Computed values

Crystal & Symmetry & System & Theory & Remark & Result \\
\hline
C & Fd-3m & interstitial Fe, neutral, 2 unpaired electrons, 1e20 defects/cm³ & PBEsol (partly with r2SCAN force constants) + T-matrix and Boltzmann transport & the same calculation in r2SCAN missed its lab check; leaves out scattering by the defect's spin or reorientation; from a small supercell, whose images affect the defect strongly & lattice thermal conductivity κ$_{L}$ at room temperature with the defect modeled as a massless force-constant perturbation 554 W/(m K) \\
bare Re(0001) & - & etch step ClF3(g) → ClF (on 3 Re) + F (on 1 Re) + F (on 3 Re) (ClF3 breaking its Cl-F bond), 1.05 nm² cell & r2SCAN+rVV10 & not checked against measurements & ΔE from the separated reactants to the product -7.27 eV \\